## ordered MgGa0.5Al1.5O4 in R3m, neutral Mg vacancy (6-fold site), 56-atom supercell, referenced to the pure elements
HSE06 hybrid DFT results
remark: doubtful: it includes the strain energy of another functional's geometry
formation energy: 9.7 eV

## ordered Ta0.125Nb0.875As0.375P0.625 in C2, neutral P vacancy (site 1 of 3), 32-atom supercell, referenced to the pure elements
PET-OMAD-S+D3(BJ) (machine-learned potential) results
formation energy: 4.9 eV

## Zr6CoAs2 (zirconium cobalt arsenide) in P31m, neutral Zr self-interstitial, 27-atom supercell, referenced to the pure elements
r2SCAN+rVV10 results
formation energy: 5.2 eV

## intermetallic V2FeNiSn2 in I-42d, neutral antisite Sn on the vanadium sublattice, 24-atom supercell, referenced to the pure elements
PET-OMat-S (machine-learned potential) results
formation energy: 0.7 eV

## Sn2Ge5Se2Te5 in Cm, neutral antisite Sn on the Ge sublattice (site 4 of 5), 42-atom supercell, referenced to the pure elements
HSE06 hybrid DFT results
remark: doubtful: it includes the strain energy of another functional's geometry
formation energy: -0.4 eV

## Al2CO in I-42d, neutral H at an interstitial site, 32-atom supercell, referenced to the pure elements
rVV10 results
remark: doubtful: it includes the strain energy of another functional's geometry
formation energy: 2.1 eV

## ordered InSe0.5S0.5 in Imm2, neutral H at an interstitial site, 32-atom supercell, referenced to the pure elements
HSE06+D3(BJ) results
remark: doubtful: it includes the strain energy of another functional's geometry
formation energy: 1.5 eV

## intermetallic MgTaPd6 in P4/mmm, neutral Ta vacancy, 32-atom supercell, referenced to the pure elements
HSE06 hybrid DFT results
remark: doubtful: it includes the strain energy of another functional's geometry
formation energy: 4.5 eV